DFT results

CuHg2TlTe4 (No. 8) | HSE06 | E_f: -0.24 eV/atom